{"compound": "trigonal HfNbPtS6", "space_group": "P3m1", "system": "-1.5% equibiaxial strain in (0001)", "method": "HSE06+D3(BJ)", "computed band gap [eV]": 0.00}
{"compound": "tetragonal Y2Mn3CoPb4", "space_group": "P-4m2", "method": "PBEsol", "remark": "not the ground state", "largest spin moment on one atom [μB]": 3.255}
{"compound": "tetragonal ordered Mg0.4Cd0.6S", "space_group": "I-4m2", "method": "PBEsol+D3(BJ)", "mean electron effective mass [electron masses]": 0.19}
{"compound": "triclinic C5H10N10S2", "space_group": "P-1", "method": "HSE06+D3(BJ)", "formation energy [eV per atom]": 0.20}
{"compound": "4H-ZnS", "space_group": "P63mc", "system": "+1.8% shear strain between [0001] and [1-100]", "method": "r2SCAN", "computed band gap [eV]": 2.73, "experiment": "unstrained ZnS (4H, P63mc): band gap 3.85 eV"}
{"compound": "rhombohedral CdHg3S2Te2", "space_group": "R3m", "system": "[1-100] axis strained uniaxially by +2%", "method": "r2SCAN", "mean transverse strain [%]": -0.709}
{"compound": "tetragonal Sc2HfZr3Zn6", "space_group": "I4mm", "system": "-2% equibiaxial strain in (001)", "method": "PBEsol", "volume [Å³ per atom]": 17.6}
{"compound": "VCo2", "space_group": "Immm", "system": "on the lattice of VPt2", "method": "PBEsol+DMFT", "largest lasting moment of a d shell in the paramagnet [μB]": 0.845, "largest instantaneous moment of a d shell [μB]": 2.101, "mass enhancement of the quasiparticles": 2.457}
{"compound": "PdPtLiZn", "space_group": "I4/mmm", "method": "vdW-DF2", "formation energy [eV per atom]": -0.61}
{"compound": "triclinic C22H15Cl2O6P", "space_group": "P1", "method": "HSE06+D3(BJ)", "computed band gap [eV]": 4.55}
{"compound": "monoclinic tetracyanoethylene", "space_group": "P21/c", "system": "at 6 GPa", "method": "PBEsol+D3(BJ)", "computed smallest direct gap [eV]": 1.720}
{"compound": "cubic VCrMnGe", "space_group": "F-43m", "system": "[110] axis strained uniaxially by -3.6%", "method": "PBEsol", "remark": "doubtful", "net magnetic moment [μB per atom]": 0.47}
{"compound": "HfZr4Zn5", "space_group": "P4/mmm", "method": "r2SCAN", "density of states within about 0.2 eV of the Fermi level [states/eV per atom]": 0.250}
{"compound": "monoclinic Sn3Ge5Si6", "space_group": "Cm", "method": "SG4", "remark": "doubtful: it includes the strain energy of another functional's geometry", "formation energy [eV per atom]": 0.08}
{"compound": "hexagonal germanium diselenide", "space_group": "P63/mmc", "method": "r2SCAN+rVV10", "formation energy [eV per atom]": 0.09, "experiment": "GeSe2 (phase not stated): formation enthalpy -90 kJ/mol, or -0.311 eV/atom (298 K)"}
{"compound": "trigonal InGaPSb", "space_group": "P3m1", "method": "BEEF-vdW", "elastic constant C44 [GPa]": 21.69, "Poisson's ratio (Hill average)": 0.258, "Vickers hardness (empirical estimate) [GPa]": 4.183, "longitudinal speed of sound in a polycrystal [km/s]": 4.167, "transverse speed of sound in a polycrystal [km/s]": 2.380, "elastic Debye temperature [K]": 257.4}